Simulation summary

[r2SCAN+rVV10] otherwise clean InP(110), reaction AsHC(CH3)3* → AsH* + H* + CH2C(CH3)2(g) (β-hydride elimination; the group's β H atom goes to a surface P atom that is bonded to its site) at two bonded surface atoms (In-AsHC(CH3)3 and P-H), 1.47 nm² cell: ΔZPE‡ = -0.24 eV, zero-point energy correction to the reaction energy to the separated products = -0.16 eV
[optB88-vdW//rev-vdW-DF2] Mo(CO)3* dissociation to Mo(CO)2* + CO* on Mo5Si3(110)-Si (remark: this method puts whole depositions too far uphill): reaction energy relative to isolated adsorbed species, without coadsorbate interactions = -0.09 eV
[ωB97M-V/SMD//B3LYP-D4] Si-Ge bond oxidation in an aqueous medium with H2O2 as the oxidizing agent (SiGe represented by a Si(OH)3-Ge(GeH3)3 cluster), 1 M etchant, +3 explicit H2O, multi-step oxidation (remark: this method missed its lab check): G_rel of the reactant complex (RC) at 25 °C, with the infinitely separated reactants set to zero = 12.5 kJ/mol, ΔG_IM relative to the sum of the isolated reactants (adduct intermediate, T = 25 °C) = 71.1 kJ/mol, ΔG(isolated reactants → TS2) at 25 °C (Ge-O formation, Si-Ge and O-O cleavage and H transfer in TS2) = 87.5 kJ/mol, ΔG_PC relative to isolated reactants (T = 25 °C) = -445.5 kJ/mol
[RPBE+D4] Zn solute at the Ru(0001)∥BLG coincidence-lattice interface, 1 solute per 0.82 nm², 13:16 surface-cell coincidence, twist 13.9°, graphene strain -1% and -1% (remark: the same calculation in r2SCAN missed its lab check; an idealized interface, with no sites tried inside the graphene; its dispersion energy is unsure; its electronic state is unsure): Rice–Wang ΔW_sep per solute atom (solute on the graphene fracture surface, < 0 if embrittling) = 1.73 eV
[r2SCAN+rVV10] polar orthorhombic (Pca21) ZrO2 with Y on 6.25% of the cation sites and H on 3.12% of the anion sites, stress-free, one quasi-random Zr30Y2O62H2 cell: CN_eff(Y) = 6.9, mean Y bond length = 2.258 Å, CN_eff(Zr) = 6.7, mean Zr bond length = 2.144 Å, CN_eff(O) = 3.4, mean O bond length = 2.148 Å
[RPBE//rev-vdW-DF2] reaction Rh(acac)(cod)* → Rh(cyclo[CH2CH2CHCHCH2CHCHCH])(acac)* + H* on Rh(211) precovered with 7.9 O per nm², 1.78 nm² cell, acac: acetylacetonate, cod: 1,5-cyclooctadiene (remark: the barrier may be too high, as the path starts above the reactants' lowest state; the surface itself rearranges; the clean surface was searched harder than the layer; it binds differently on the clean surface): difference in gas-referenced transition-state energy between the covered and clean surfaces (covered − clean) = 1.50 eV
[r2SCAN+rVV10] a free-standing (0001) film of 6 cation layers cut from wurtzite (P63mc) AlN, 2×2 cell, with 1 × (NH2⁻ added on the positive face and H⁺ added on the negative face) per 33 Å² cell (remark: not checked against measurements; unsure, as the film's gap is nearly or fully closed in r2SCAN+rVV10; without spin, though a triplet is lower in r2SCAN+rVV10; includes the effect of the field from its faces' net charge; it may have no barrier to the lower form; only metastable): slab energy in excess of the bulk crystal and free NH3 at 0 K, divided by the total area of both surfaces = 2.697 J/m², excess energy over bulk wurtzite (space group P63mc) and isolated NH3 at 0 K = 467.5 meV per cation, excess energy over the most stable geometry identified for the same slab = 114 meV per cation
[r2SCAN+rVV10//rev-vdW-DF2] solid Mg(C12H27N2Si)2 (C12H27N2Si has SMILES CC(C)(C)[N-][Si](C)(C)CN1CCCCC1), P21/c molecular crystal with 4 formula units in the primitive unit cell (remark: the same calculation in rev-vdW-DF2 missed its lab check on differences between like compounds): electronic energy change on sublimation (no vibrational terms) = 158.6 kJ/mol, heat of sublimation at 298 K (approximated as static energy − 2RT) = 153.7 kJ/mol
[r2SCAN meta-GGA] monoclinic ZrO2 (P21/c), Si on Zr's site next to Si on Zr's site, charge +1, C1 symmetry, local vibrational mode: the 3rd highest of 3, mainly a stretch of O-Si (remark: its lab check passed, but had no case like this): harmonic frequency ω = 869 1/cm, harmonic vibrational frequency (72-site supercell, single k-point) = 869 1/cm, harmonic frequency with ³⁰Si replacing ²⁸Si at both Si sites of the defect = 866 1/cm, harmonic vibrational frequency with ¹⁸O substituted for ¹⁶O at an O site 1.66 Å from the defect Si atom = 841 1/cm
[r2SCAN with HSE06 band edges + a polaron self-interaction correction] ordered In0.25Al0.75P (P-43m, no. 215), point defect K_In, atomically ordered alloy, each species in equilibrium with its pure elemental phase (remark: not checked against measurements): formation energy ΔE_f with the Fermi level at the center of the bandgap = 3.65 eV, preferred defect charge q with the electron chemical potential at mid-gap = -1 e
[harmonic transition-state theory on RPBE//rev-vdW-DF2] conversion of Al(CH3CH(CH2)CH3)F(ad) to AlF(ad) + CH3CH(CH2)CH3(ad) on the mixed Al/Ru termination of RuAl(110): lg(k_fwd/s⁻¹) at 200 °C = 12.6, lg(k_fwd/s⁻¹) at 300 °C = 12.7, lg(k_fwd/s⁻¹) at 400 °C = 12.7, log10 of the backward rate constant in site⁻¹ s⁻¹ at 300 °C and unit coverages = 9.9
[r2SCAN+rVV10] hydroxylated (101) face of α-cristobalite SiO2 with 4.9 OH nm⁻² present as single silanols, loss peak (mostly the O-H stretch of weakly hydrogen-bonded OH bonded to Si) in the infrared difference spectrum (after less before, reacting groups only, field normal to the surface, 20 cm-1 line width) of the step Al-O-H* + Hf(NMe2)4 → Al-O-Hf(NMe2)3* + HNMe2 (earlier: AlMe3 monomer binds at O-H and loses Me as CH4, then H2O replaces the grafted group's Me with OH, releasing CH4 (twice)), slab model with a cell area of 1.6 nm² (remark: such values missed their lab check in r2SCAN+rVV10; the product may have lower forms): harmonic frequency ω = 3773 1/cm
[ωB97M-V//ωB97X-D3(BJ)] gas-phase dissociative electron attachment e⁻ + Se(tBu)2 → Se(tBu) + tBu⁻ (remark: not checked against measurements): 0 K thermochemical threshold energy = 2.47 eV
[rev-vdW-DF2] solid Mo(C5H4tBu)2H2, P-1 molecular crystal with 2 formula units in the primitive unit cell (remark: this method missed its lab check on differences between like compounds; melting and decomposition are ignored; this method overstates metal-organics' vapor pressures, on average over tenfold; this functional's sublimation energies depend on the pseudopotentials): log10 of the vapor pressure in Pa at 25 °C = -3.2, log10 of the vapor pressure in Pa at 75 °C = -0.3, log10 of the vapor pressure in Pa at 125 °C = 1.9, log10 of the vapor pressure in Pa at 175 °C = 3.5, sublimation temperature T_sub at a vapour pressure of 1 mmHg = 405 K
[r2SCAN meta-GGA] Mo3Si (trimolybdenum silicide) (Pm-3n, no. 223), bound Br–vacancy pair, with the vacancy on the Si site,, Br adjacent to 12 Mo: Br Bader charge = -0.76 e, Br Bader volume = 16.8 Å3
[RPBE//r2SCAN+rVV10] β-phase Ga2O3(010) surface after hydroxylation, with areal densities of 5.8 nm⁻² for terminal OH and 5.8 nm⁻² for bridging OH, reaction O-InCl2* + H2O → O-InCl(OH)* + HCl (co-reactant's ligand exchange; following O-H* + InCl3 → O-InCl2* + HCl; the grafted In is bonded to one O and two OH of the surface), 1.37 nm² simulation cell (remark: not checked against measurements): adsorption energy of the reactant before it reacts (negative values mean binding) = -0.13 eV, E_rxn (separated products vs. separated reactants) = 0.39 eV, reaction energy from separated reactants to adsorbed products, before desorption = 0.48 eV, E_des (product) = -0.10 eV
[HSE06 hybrid DFT] m-hafnium dioxide, point defect Ag_i, charge 0, spin 1/2, about C1 symmetry, nucleus: O with 4 Hf at 2.06 to 2.38 Å and 1 Ag at 2.32 Å, 2.32 Å from the atom with the most spin (remark: this charge is never the stable one): PAW-sphere p spin population of the atom = 0.043 electrons
[LAK on r2SCAN geometries] a-InGaZnO (In:Ga:Zn = 1:3:2), O atom (neighbours Ga at 1.92 Å (which has 4 O), Ga at 1.94 Å (4 O), Zn at 2.01 Å (3 O), Zn at 2.07 Å (4 O); 3.51 Å from the defect) at an O vacancy holding one H (charge +1; as H on metal; the missing O was bonded to 1 Ga and 3 Zn; nearest metals Zn at 1.9 Å, Zn at 1.9 Å, Ga at 2.4 Å, Zn at 3.0 Å and Ga at 3.4 Å) (remark: such values missed their lab check; a learned potential made the glass): ¹⁷O quadrupolar coupling constant C_Q = 2.46 MHz, quadrupolar asymmetry parameter η_Q = 0.73
[r2SCAN+rVV10] a Ge dangling bond (backed by three O) near the interface of nitrided GeO2 on Ge(001), 5.1 Å into the amorphous GeO2 from interface 1, total charge 0, reaction: Ge• + HCl → Ge-Cl + H (remark: one path at one site in one model; the released atom ends up bonded, not free; not checked against measurements): E_IS − E(DB⁰) − E(HCl, gas) = -0.07 eV, energy of the transition state with respect to the neutral dangling bond plus free HCl = 0.79 eV, energy of the final state with respect to the neutral dangling bond plus free HCl = -0.29 eV
[HSE06 hybrid DFT] interstitial O near the interface of amorphous Al2O3 on amorphous InGa3Zn2O8, 0.8 Å into the amorphous InGa3Zn2O8 from interface 1, bonded to 1 O + 1 Zn at charge +1, bonded to 1 Al + 1 Ga + 1 Zn at charge -2 (remark: one site in one model; a metastable level; includes a wider rearrangement of the stack; the defect moves or rebonds away from this site; not converged with the cell's size; its depth differs with its charge; this method missed its lab check): E_t − E_v (-1/-2), a-InGa3Zn2O8 = 1.45 eV, E_c − E(-1/-2), amorphous InGa3Zn2O8 = 1.41 eV, E_t − E_v (-1/-2), a-Al2O3 = 1.20 eV, E_c − E(-1/-2), amorphous Al2O3 = 4.24 eV
[DFT (PBEsol)] Zn0.67Mg0.33O with 4.17% cation-site Ge doping compensated by 4.17% cation-site vacancies in the layered-hexagonal (h-BN-type) phase, layers held planar, unstressed, disorder represented by a single Zn28Mg16Ge2O48 quasirandom cell (remark: not checked against measurements): total energy difference with respect to the wurtzite phase = 22.9 meV per formula unit
[PBEsol on r2SCAN geometries] ZrB2 (zirconium boride) (P6/mmm, no. 191), point defect Sn_B (remark: not checked against measurements; may not be converged with the cell's size): solution energy of Sn relative to bulk Sn and bulk B = 6.80 eV
[r2SCAN meta-GGA] a-InGaZnO (In:Ga:Zn = 1:1:2), O atom (bonded to 1 In, 1 Ga and 2 Zn; 3.56 Å from the defect) at interstitial H (charge -1; as a hydroxyl; nearest metals Zn at 2.4 Å, In at 2.6 Å, In at 2.7 Å, Ga at 2.9 Å and Zn at 2.9 Å) (remark: such values missed their lab check; a learned potential made the glass; it may ionize in a larger cell; metals trap two of the electrons, and in HSE06 such forms are almost never as stable as charge +1; includes a lasting rearrangement of the glass): ¹⁷O quadrupolar coupling constant C_Q = -1.66 MHz, quadrupolar asymmetry parameter η_Q = 0.42
[r2SCAN meta-GGA] α-aluminium oxide (R-3c, no. 167), point defect Zn_Al, total magnetic moment 1 μB for q = 0 and 0 μB for q = -1 (remark: from an extrapolated curve; such values missed their lab check): relaxation energy in charge state 0, from the equilibrium geometry of charge state -1 = 0.67 eV, Huang–Rhys factor S for relaxation in charge state 0 from the geometry of charge state -1 = 9.6